First-principles data

| crystal | symmetry | system | method | remark | result |
|---|---|---|---|---|---|
| AgGaGeO4 | I-4, tetragonal | - | GGA-PBEsol | - | frequency of the lowest Γ-point optical mode (negative values denote imaginary frequencies) 60.51 cm-1; mean electronic dielectric constant ε∞ 3.837; direction-averaged n(0) 1.959 |
| GaAlNP | R3m, rhombohedral | - | LDA | - | frequency of the lowest Γ-point optical mode (negative values denote imaginary frequencies) 115.4 cm-1 |
| intermetallic HfTiCu | I4mm, tetragonal | - | WC | - | frequency of the lowest Γ-point optical mode (negative values denote imaginary frequencies) 141.1 cm-1 |
| GeRu2O6 | P-31m, trigonal | - | GAM | - | frequency of the lowest Γ-point optical mode (negative values denote imaginary frequencies) 153.9 cm-1 |
| GaAl2N3 (gallium aluminum nitride) | Immm, orthorhombic | at 6 GPa | GGA-PBEsol | - | frequency of the lowest Γ-point optical mode (negative values denote imaginary frequencies) 203.1 cm-1 |
| Y3MoRu4 | P4/mmm | - | PET-OMat-S (machine-learned potential) | - | frequency of the lowest Γ-point optical mode (negative values denote imaginary frequencies) 51.01 cm-1 |
| In4GaPAs4 | Imm2 | - | BEEF-vdW | - | frequency of the lowest Γ-point optical mode (negative values denote imaginary frequencies) 42.20 cm-1 |
| intermetallic AuCu2Zn | P4/mmm, tetragonal | - | GGA-PBEsol | - | frequency of the lowest Γ-point optical mode (negative values denote imaginary frequencies) 105.1 cm-1; phonon-induced electrical resistivity parallel to the basal plane at room temperature 4.406 micro-ohm cm; phonon resistivity ρph parallel to c at room temperature 5.618 micro-ohm cm; λep 0.268; electron mean free path at room temperature 18.02 nm |
| CsErS2 | R-3m | +2.4% biaxial strain in the (0001) plane | PET-OMat-S (machine-learned potential) | - | frequency of the lowest Γ-point optical mode (negative values denote imaginary frequencies) 50.54 cm-1 |
| Sc3ZnS (scandium zinc sulfide) | Pm-3m, cubic | - | PET-OMAD-S (machine-learned potential) | - | frequency of the lowest Γ-point optical mode (negative values denote imaginary frequencies) 57.81 cm-1 |
| Ti5Ru | Cmmm | - | GGA-PBEsol | - | frequency of the lowest Γ-point optical mode (negative values denote imaginary frequencies) 117.8 cm-1 |
| Mn2CoGe (manganese cobalt germanide) | F-43m, cubic | - | HSE | doubtful: the run may have ended in a false, metastable or unconverged electronic or spin state | frequency of the lowest Γ-point optical mode (negative values denote imaginary frequencies) 147.9 cm-1 |
| rutile SnO2 | P42/mnm | -3.6% biaxial strain in the (100) plane, other dimensions held | PET-OMat-S+D3(BJ) (machine-learned potential) | - | frequency of the lowest Γ-point optical mode (negative values denote imaginary frequencies) 117.3 cm-1 |
| Na2GeN2 | I4/mmm, tetragonal | +0.75% biaxial strain in the (100) plane | HSEsol | - | frequency of the lowest Γ-point optical mode (negative values denote imaginary frequencies) 97.47 cm-1 |
| LiZn2ScSe4 | I-42m | at 0.5 GPa | GGA-PBEsol | - | frequency of the lowest Γ-point optical mode (negative values denote imaginary frequencies) 61.22 cm-1; mean electronic dielectric constant ε∞ 6.449; direction-averaged n(0) 2.539; optical birefringence (extraordinary minus ordinary) 0.075 |
| Ag2ZnTiS4 | I-4 | - | SevenNet-0 (machine-learned potential) | - | frequency of the lowest Γ-point optical mode (negative values denote imaginary frequencies) 42.52 cm-1 |
| MgGa2SiN4 | I-42m, tetragonal | - | r²SCAN | - | frequency of the lowest Γ-point optical mode (negative values denote imaginary frequencies) 212.1 cm-1; mean electronic dielectric constant ε∞ 4.783; direction-averaged n(0) 2.187; optical birefringence (extraordinary minus ordinary) 0.017 |
| Cs4Pt2S2TeSe | Cm | at 2 GPa | GGA-PBEsol | - | frequency of the lowest Γ-point optical mode (negative values denote imaginary frequencies) 39.50 cm-1 |
| Li2CdSiSe2Te2 | C2, monoclinic | - | r²SCAN | - | frequency of the lowest Γ-point optical mode (negative values denote imaginary frequencies) 50.19 cm-1; mean electronic dielectric constant ε∞ 5.915; direction-averaged n(0) 2.432 |
| TiNi5P (titanium nickel phosphide) | P4/mmm, tetragonal | - | GGA-PBEsol | - | frequency of the lowest Γ-point optical mode (negative values denote imaginary frequencies) 160.5 cm-1 |
| cubic CaGeO3 perovskite | Pm-3m, cubic | - | HISS | - | frequency of the lowest Γ-point optical mode (negative values denote imaginary frequencies) 143.9 cm-1 |
| BaIn2TeSe3 | C2, monoclinic | -2% biaxial strain in the (100) plane | r²SCAN | - | frequency of the lowest Γ-point optical mode (negative values denote imaginary frequencies) 32.60 cm-1; mean electronic dielectric constant ε∞ 6.256; direction-averaged n(0) 2.501 |
| Y3Al2InN6 (yttrium aluminum indium nitride) | C2/m, monoclinic | on the lattice of Y3Sc2InN6 | r²SCAN | - | frequency of the lowest Γ-point optical mode (negative values denote imaginary frequencies) -312.4 cm-1; mean electronic dielectric constant ε∞ 7.759; direction-averaged n(0) 2.786 |
| Ti2Se (titanium selenide) | P63/mmc, hexagonal | -1.2% biaxial strain in the (0001) plane | r²SCAN | - | frequency of the lowest Γ-point optical mode (negative values denote imaginary frequencies) 99.07 cm-1 |
| RbTlO (rubidium thallium oxide) | R3m, rhombohedral | - | HSE | - | frequency of the lowest Γ-point optical mode (negative values denote imaginary frequencies) 56.63 cm-1 |
| Ni4SiAs3 | P-6m2 | - | GGA-PBEsol | - | frequency of the lowest Γ-point optical mode (negative values denote imaginary frequencies) 85.35 cm-1 |
| Zr2SSe2Te | Cm, monoclinic | -1.5% uniaxial strain along [010] | r2SCAN+D3(BJ) | - | frequency of the lowest Γ-point optical mode (negative values denote imaginary frequencies) 65.03 cm-1 |
| GaAl2BP4 | R3m, rhombohedral | -1.2% biaxial strain in the (0001) plane | GGA-PBEsol | - | frequency of the lowest Γ-point optical mode (negative values denote imaginary frequencies) 72.90 cm-1 |
| intermetallic Zr2Mg | I4/mmm, tetragonal | on the lattice of Zr2Cd | GGA-PBEsol | - | frequency of the lowest Γ-point optical mode (negative values denote imaginary frequencies) 121.1 cm-1; phonon-induced electrical resistivity parallel to the basal plane at room temperature 29.79 micro-ohm cm; phonon resistivity ρph parallel to c at room temperature 46.70 micro-ohm cm; λep 0.487; electron mean free path at room temperature 4.707 nm |
| AuSn2Sb | R3m | - | GGA-PBEsol | - | frequency of the lowest Γ-point optical mode (negative values denote imaginary frequencies) 69.95 cm-1 |
| Zr2Sn2PtS10 (zirconium tin platinum sulfide) | P-3m1, trigonal | at 1.5 GPa | PET-OMat-S+D3(BJ) (machine-learned potential) | - | frequency of the lowest Γ-point optical mode (negative values denote imaginary frequencies) 20.61 cm-1 |
| β-WP2 | - | +2% biaxial strain in the (001) plane | r²SCAN | - | frequency of the lowest Γ-point optical mode (negative values denote imaginary frequencies) 154.7 cm-1 |